Crystal	Symmetry	System	Theory	Remark	Result
CdZn₄O₅	No. 139	-2% (001) biaxial strain	r2SCAN	-	volume 10 Å³/atom
dititanium carbide	No. 164	-	HSE06	-	electronic density of states near the Fermi level (within about 0.2 eV) 0.429 states/eV per atom; mean carrier speed at the Fermi energy 3.923 10⁵ m/s; Voigt–Reuss–Hill shear modulus 75.26 GPa; E_VRH 194.2 GPa; elastic stiffness constant C11 391.8 GPa; elastic stiffness constant C12 72.60 GPa
In2Sn7	P-31m	-0.5% biaxial strain in the (0001) plane	r2SCAN	-	relative change in the (0001) interplanar spacing 0.312 %
Mg₄PdRh	No. 65	-	PBEsol	-	volume 17 Å³/atom
Sb₄Ta₂O₁₁	No. 2	-	PBEsol	doubtful	orientationally averaged effective hole mass (harmonic average) 3.093 m_e
Au₂Cu₃	No. 43	-	r2SCAN	-	volume 14 Å³/atom
AlCo₃	No. 221	+3% biaxial strain parallel to (001), zero out-of-plane strain	PET-OMat-S (machine-learned potential)	-	strain energy Es 21.70 meV per atom; mean in-plane stress σ∥ (positive = tensile) 9.591 GPa
Ge2H6O2Se	Cmcm	on the lattice of Ge2H6O2S	rVV10	doubtful	orientationally averaged effective hole mass (harmonic average) 1.995 m_e
FeCoSi	No. 194	-	PBEsol	-	ρ 7.434 g/cc; average nearest-neighbor distance 2.309 Å; lattice parameter along the a axis 3.902 Å; cell length c 4.840 Å; average Co-site bond length (11 nearest neighbors) 2.449 Å
CoPdS₂	No. 187	-	LDA	-	electronic density of states near the Fermi level (within about 0.2 eV) 0.669 states/eV per atom; mean carrier speed at the Fermi energy 3.440 10⁵ m/s
Fe₇Al	No. 139	-	r2SCAN	doubtful	lowest zone-center optical phonon frequency (negative if imaginary) 179.5 cm-1
TaHfW₄	No. 12	using the TaNbW₄ cell parameters	WC	-	theoretical bandgap 0.0 eV
Y2Pt3PdAl2	P3m1	-	HSE12s	-	electronic density of states near the Fermi level (within about 0.2 eV) 0.463 states/eV per atom
CsAgO₂	No. 63	-	PBEsol	-	volume 24 Å³/atom
C₅H₆N₂O₅	No. 2	-2.4% (001) biaxial strain	LDA	-	theoretical bandgap 2.5 eV
TaMo₃Ru₁₀Co₂	No. 139	7.5 GPa	r2SCAN	-	lattice parameter along the a axis 5.354 Å; cell length c 15.00 Å; ρ 12.34 g/cc; average nearest-neighbor distance 2.624 Å; shortest Ru nearest-neighbour distance 2.604 Å; largest Ru–ligand distance in the first coordination shell 2.731 Å
BaSrZrS₄	No. 11	-	PET-MAD-S 1.6 (machine-learned potential)	-	E_f -2.2 eV atom⁻¹
ZrVCu₂Pb₄	No. 99	-	PBEsol	-	E_f 0.2 eV atom⁻¹
C6H18B3Cl6N3Ge3	R3c	-	LAK	doubtful: it includes the strain energy of another functional's geometry	E_f -0.6 eV atom⁻¹
Ti2Rh8Zn3InGa2	I4/mmm	-	r2SCAN	-	lattice parameter along the a axis 6.051 Å; cell length c 12.28 Å; ρ 10.12 g/cc; average nearest-neighbor distance 2.613 Å
Zr₂TiV₆Mn₃	No. 71	+1% axial strain in the [001] direction	PBEsol	-	electronic density of states near the Fermi level (within about 0.4 eV) 1.073 states/eV per atom; strain energy Es 1.024 meV per atom; uniaxial stress (+ tensile, − compressive) 2.166 GPa
MgV₂B₆	No. 191	-	PET-MAD-S 1.6 (machine-learned potential)	-	Voigt–Reuss–Hill shear modulus 193.7 GPa; E_VRH 427.1 GPa; elastic stiffness constant C11 518.9 GPa; elastic stiffness constant C12 40.46 GPa; elastic stiffness constant C13 45.72 GPa; elastic stiffness constant C33 338.4 GPa
Au2AgSn4	R-3m	at 3 GPa	PET-MAD-S 1.6 (machine-learned potential)	-	volume 23 Å³/atom
DyPd₂Pb	No. 225	-	PBEsol+SOC	-	theoretical bandgap 0.0 eV
NiN₄H₆O₄	No. 12	4 GPa	rev-vdW-DF2	-	strong-absorption onset (α = 10 μm⁻¹) 2.350 eV; reflectance at 589 nm 19.54 %; index of refraction n for 589 nm light 2.535; optical extinction coefficient at a wavelength of 589 nm 0.328; index of refraction n for 193 nm light 1.526; optical extinction coefficient at a wavelength of 193 nm 0.433
Ag₂Li₂TiS₄	No. 39	-	PBEsol	-	CBM effective mass 1.15 m_e
GdCoC₂	No. 9	-	SevenNet-l3i5 (machine-learned potential)	-	E_f -0.4 eV atom⁻¹
Sr₂SiGeH₁₂	No. 166	-1.2% (0001) biaxial strain	GLLB-SC	doubtful	orientationally averaged effective hole mass (harmonic average) 1.016 m_e
MgHfTiO₅	No. 36	+2.4% (001) biaxial strain	GLLB-SC	-	theoretical bandgap 5.3 eV
PbZn₃SSe₃	No. 25	+1% axial strain in the [010] direction	HSE06	-	theoretical bandgap 1.4 eV
gurimite (barium orthovanadate)	-	+1% axial strain in the [11̄00] direction	r2SCAN	-	median of the optical transition energies 7.974 eV; strain energy Es 0.387 meV per atom; uniaxial stress (+ tensile, − compressive) 0.799 GPa
Ta₂Nb₂GeP₇	No. 1	-	r2SCAN	-	ρ 7.106 g/cc; average nearest-neighbor distance 2.492 Å; lattice parameter along the a axis 4.740 Å; unit-cell edge length b 6.548 Å; cell length c 6.962 Å; mean radius of the first coordination shell around the germanium site 2.366 Å